wurtzite Zn0.67Mg0.33O with Li on 4.17% of the cation sites and compensating vacancies on 2.08% of the O sites, stress-free, one quasi-random Zn30Mg16Li2O47 cell | PBEsol (remark: not checked against measurements) | a-axis lattice constant: 3.253 angstrom | c lattice parameter: 5.169 angstrom
the aqueous equilibrium [Au(H2O)2]⁺ + C2H4NO2⁻ ⇌ [Au(C2H4NO2)(H2O)] + H2O, ligand, in any protonation state: glycinate | DLPNO-CCSD(T)/CBS//B3LYP-D4 plus ωB97M-V/SMD solvation with no outer waters (remark: the same calculation in ωB97M-V/SMD missed its lab check; the method's mean absolute error on like measurements is 9.5 log units) | log stability constant (log₁₀ K) at 25 °C: 17.6
non-crystalline InGaZnO4 formed by cooling at 270 kelvin per picosecond, H atom (neighbours In at 1.79 Å (which has 5 O); nearest O at 2.74 and 2.76 Å) at an O vacancy holding two H (charge 0; as two H on metals; the missing O was bonded to 2 In, 1 Ga and 1 Zn; nearest metals Ga at 1.8 Å, In at 2.2 Å, In at 2.3 Å, Zn at 2.3 Å and In at 3.6 Å) | LAK on r2SCAN geometries (remark: such values missed their lab check, which had only other elements; a learned potential made the glass) | ²H NMR quadrupolar coupling parameter C_Q: 0.055 MHz | asymmetry parameter η of the electric field gradient tensor: 0.10
clean NiSi(010) slab (Miller indices referred to the Pnma cell with b shortest), F atom (in C4F5; bonded to C; F-C 1.40 Å) of reacted hexafluorobutadiene (split into C4F5 (on Ni and Si) and F (on Si)), coverage 0.89 per nm² | r2SCAN ΔSCF on r2SCAN+rVV10 geometries (remark: not checked against measurements; the thin slab distorts; the surface is metastable, as it has a lower form; other products may be lower) | F 1s CLS w.r.t. C-bound F in C4F6(g) (heavy-neighbour distance 1.35 Å, adsorbate-free surface WF added): -4.02 eV | initial-state part of the F 1s shift (relative to F bonded to C in gaseous C4F6, 1.35 Å from its heavy neighbour, after adding the adsorbate-free surface's work function): -1.46 eV | final-state (screening) part of the F 1s shift (relative to F bonded to C in gaseous C4F6, 1.35 Å from its heavy neighbour, after adding the adsorbate-free surface's work function): -2.56 eV
gaseous WOI | ωB97M-V//PBE0-D3(BJ) | ground-state spin multiplicity: 4
gas-phase dissociative ionization e⁻ + ZnMe(hmds) → ZnMe + hmds⁺ (rearranged) + 2 e⁻, hmds: bis(trimethylsilyl)amido | PBE0-D3(BJ)//ωB97X-D3(BJ) (remark: not checked against measurements) | 0 K thermochemical threshold energy: 9.53 eV
Y,F-codoped polar orthorhombic ZrO2 (Pca2₁) with Y on 6.25% of cation sites and F on 3.12% of anion sites, stress-free, one quasi-random Zr30Y2O62F2 cell, uniform polarization reversal with oxygen crossing the cation planes, through Pbcm | PBEsol (remark: not checked against measurements) | energy barrier to polarisation reversal, ΔE_b: 131.6 meV per formula unit | E_reversed − E_initial (dopants fixed in place): 0.0 meV per formula unit | spontaneous polarisation along c, taken as half the switched charge: 64.5 μC cm⁻²
m-HfO2, magnesium incorporated on the hafnium sublattice, net spin 1 μB at charge -1 and 0 μB at charge -2 | HSE06 (remark: one charge is never the lowest (negative U); from an extrapolated curve; such values missed their lab check) | structural relaxation energy of the q = -1 state from the atomic positions of the q = -2 state: 1.07 eV | Huang–Rhys factor in charge state -1, starting from the geometry of charge state -2: 31
H/Si0.5Ge0.5(001)-(2×1) (covered except at the reacting site), band of the antisymmetric deformation of SiH3 bonded to Si (4 modes per cell) at the reacting site after the step Si2H6(g) → SiH3* + SiH3* (at the two atoms of one dimer (bare Si and bare Si)), 2.5 nm² cell | r2SCAN+rVV10 (remark: not checked against measurements; this method's intensities are noisy on Si and Ge, and weak ones by twofold or more; the product may have lower forms) | IR band intensity per simulation cell (electric field along the surface normal): 4.3 km/mol
Yb-doped antipolar orthorhombic Pbca Hf0.5Zr0.5O2 with 12.5% Yb on the cation sites and 3.12% charge-compensating O vacancies on the O sites, stress-free, one quasi-random Hf14Zr14Yb4O62 cell | HSE06 on r2SCAN+rVV10 geometries (remark: not checked against measurements; 4f levels left out) | HOMO energy relative to the polar Pca2_1 phase, anion-aligned: -0.09 eV | conduction band minimum relative to that of the polar Pca21 phase (aligned at the anions): -0.09 eV
reaction CH* → C* + H* on Ni-terminated δ-Ni2Si(100) (axes b < a < c) | RPBE//rev-vdW-DF2 | E_a from the adsorbed reactant: 1.18 eV
decomposition of surface-bound COOH to surface-bound COH and oxygen adatom on Ru(10-11) | r2SCAN+rVV10//rev-vdW-DF2 (remark: the same calculation in rev-vdW-DF2 missed its lab check) | E_a from the adsorbed reactant: 0.75 eV
clean β-Ga2O3(010), ligand transfer O* + SO2Cl2 → O-SO2Cl* + Cl*, which hands Cl to a top Ga atom (originally bonded to 3 O), 1.37 nm² cell | RPBE//r2SCAN+rVV10 (remark: not checked against measurements; the surface is metastable, as it has a lower form) | adsorption energy of the reactant in the initial state, negative when bound: 0.11 eV | energy of reaction, separated reactants to product: -2.27 eV
amorphous hydrogenated silicon carbide (a-SiC:H) containing 42 at.% hydrogen (Si40C44H60 model), reaction Si-Si + H2O → Si-OH + H-Si of one molecule with one Si-Si bond, at one 2.31 Å bond picked as typical, with the attacked Si bonded to 1 H, 2 C and 1 Si, and the leaving Si to 2 C and 2 Si at angles of 103°, 113° and 114° to the bond, in the product | r2SCAN+rVV10 (remark: the glass is a bond-switching model) | Bader charge on Si at the site of attack: 2.89 e | q_Bader(leaving Si): 2.22 e | net Bader charge on the reacting molecule's O: -1.45 e | net atomic charge of the transferred H from Bader analysis: -0.69 e
bare Co(0001) slab, surface Co atom (bonded to 9 Co, and to C of the adsorbate; level with the adsorbate-free surface's top heavy atom; one of 3 alike) beside reacted SiMe3Cl (split into C2H6Si (on Co), CH3 (on Co) and Cl (on Co)), coverage 1.19 per nm² | PBEsol ΔSCF on r2SCAN+rVV10 geometries (remark: its lab check passed, but had no case like this; its calibration, in a metal, may not carry over; other products may be lower; about the mean of a spin-split line) | cobalt 2p3/2 electron binding energy below the Fermi level after calibration against a single experimental peak: 778.21 eV
free pair of neutral selenium and mercury atoms, lowest electronic state found, head-on collision, by centre-of-mass energy | scalar-relativistic r2SCAN (remark: not checked against measurements) | minimum internuclear distance at a collision energy of 1000 eV: 0.697 angstrom | minimum internuclear distance at a collision energy of 3000 eV: 0.511 angstrom
H interstitial in amorphous In-Ga-Zn-O (In:Ga:Zn = 2:1:3), mean over O sites bonded to 1 Ga + 3 Zn | r2SCAN (remark: a learned potential made the glass; not checked against measurements) | ΔE vs the average O site for the +1 charge state: 0.09 eV
TaSi2 (P6422), (10-12) surface, outer planes as cut: TaSi/Si/Si/Si at depths of 0.0/0.4/0.8/0.9 Å | RPBE//rev-vdW-DF2 (remark: not checked against measurements) | workfunction: 4.21 eV; vs lab value: TaSi2 (P6222): work function 4.71 eV (298 K)
4H-SiC (P63mc), In on Si's site, 4H polytype, hexagonal (h) Si site, charge -1, no free-carrier scattering, 1e20 defects/cm³, averaged over directions | HSE06 (partly with r2SCAN force constants) + T-matrix and Boltzmann transport (remark: the same calculation in r2SCAN missed its lab check on dopants that give free carriers; the defect's scattering is probably a little low; from a small supercell, whose images affect the defect strongly) | suppression of the phonon thermal conductivity at 300 K: 63 % | additional thermal resistivity at 300 K: 3.6 m K/kW
CH3NH2* dissociation to CH3* + NH2* on Mo3Si(110)-Si | harmonic transition-state theory on RPBE//rev-vdW-DF2 | log10 of the forward rate constant in s⁻¹ at 200 °C: -8.4 | log10 of the forward rate constant in s⁻¹ at 300 °C: -4.6 | log10 of the forward rate constant in s⁻¹ at 400 °C: -1.9 | log10 of the reverse rate constant in s⁻¹ at 300 °C, per site at unit coverages: -10.3 | base-10 logarithm of the reactive sticking coefficient at 300 °C: -16.9
gaseous XeF, name: xenon monofluoride | ωB97M-V without VV10//ωB97X-D3(BJ) (remark: not checked against measurements) | average static electronic dipole polarizability: 5.81 Å3
Nb4N3 (I4/mmm), Ru migration by the vacancy mechanism, on Nb's site, paired with a vacancy of Nb | RPBE on r2SCAN geometries (remark: not checked against measurements) | vacancy–solute binding energy, positive for attraction: 0.10 eV
orthorhombic ordered Hf0.5Zr0.5O2 (Cmmm, No. 65), interstitial chromium | r2SCAN (remark: this charge state isn't settled) | net atomic charge of Cr from Bader analysis, defect charge state +1: 1.22 e
non-crystalline In-Ga oxide of metal composition In:Ga = 1:1, H atom (of a hydroxyl; nearest O at 0.982 and 1.79 Å; its O has In at 2.13 Å (which has 6 O), In at 2.13 Å (5 O)) at interstitial H (charge +1; as a hydroxyl; nearest metals Ga at 2.4 Å, In at 2.7 Å, In at 2.8 Å, Ga at 3.1 Å and Ga at 3.3 Å) | LAK on r2SCAN geometries (remark: such values missed their lab check, which had only other elements; a learned potential made the glass) | ²H NMR quadrupolar coupling parameter C_Q: 0.237 MHz | asymmetry parameter η of the electric field gradient tensor: 0.07
the gas-phase dissociation Li(Me-amd) → Li + Me-amd, Me-amd: N,N'-dimethylacetamidinato | r2SCAN-D4//ωB97X-D3(BJ) (remark: not checked against measurements) | bond dissociation energy at 0 K: 3.53 eV
gas-phase EI fragmentation pathway Mo(CO)4(OH2) + e⁻ → [Mo(CO)3(OH2)]⁺ + CO + 2e⁻ | ωB97M-V//ωB97X-D3(BJ) (remark: not checked against measurements; far from the other functionals) | 0 K thermochemical threshold energy: 8.45 eV
polar orthorhombic (Pca21) ZrO2 with Al on 6.25% of the cation sites and compensating vacancies on 1.56% of the O sites, (001) film at 0% biaxial strain, one quasi-random Zr30Al2O63 cell, uniform polarization reversal with oxygen crossing the cation planes, through Pbcm | r2SCAN+rVV10 (remark: not checked against measurements) | energy barrier to polarisation reversal, ΔE_b: 132.0 meV per formula unit | E_reversed − E_initial (dopants fixed in place): 16.0 meV per formula unit | spontaneous polarisation along c, taken as half the switched charge: 73.6 μC cm⁻²
H-loss channel forming SiFClI⁻ in DEA to gaseous SiHFClI | B2GP-PLYP-D3(BJ)//ωB97X-D3(BJ) (remark: not checked against measurements) | 0 K thermochemical threshold energy: 0.86 eV
Zn and Ti co-doped wurtzite AlN (8.33% and 8.33% of cation sites, respectively), stress-free, one quasi-random Al40Zn4Ti4N48 cell, lowest unconstrained path found for polarization reversal in 48 formula units | PBEsol (remark: not checked against measurements) | energy barrier to polarisation reversal, ΔE_b: 78.3 meV per formula unit
gaseous AsOI2, name: diiodooxoarsenic | ωB97M-V//ωB97X-D3(BJ) | I 5p component of the MO emptied upon vertical ionization: 49 % | O 2p component of the MO emptied upon vertical ionization: 18 % | As 4p component of the MO emptied upon vertical ionization: 18 % | As 4s component of the MO emptied upon vertical ionization: 12 % | rms radius of the hole orbital for vertical ionization: 2.3 angstrom
single-layer MoS2, one impact of a neutral 25 eV Ar atom, incident along the normal, on a line that passes 0.98 Å from S at the top and 1.12 Å from Mo 1.6 Å below the top, slab at 0 K, at the moment of the greatest force on the projectile | PBEsol on r2SCAN geometries (remark: not checked against measurements; one trajectory, not a mean) | potential energy referenced to the undisturbed surface and a distant projectile: 10.12 eV
beta-Si3N4 (P63/m, No. 176), interstitial iron, charge -2, spin 1, about Cs symmetry, nucleus: N with 4 Si at 1.80 to 1.89 Å, 2.78 Å from the atom with the most spin | HSE06 | isotropic hyperfine parameter A_iso of ¹⁴N: -5.93 MHz | ¹⁴N dipolar HFCC A_dip (A∥ = A_iso + 2A_dip): -0.91 MHz | net spin within the atom's Voronoi cell: -0.086 electrons | integrated s spin density inside the atomic PAW sphere: -0.005 electrons | p-projected spin magnetization within the atom's PAW sphere: -0.056 electrons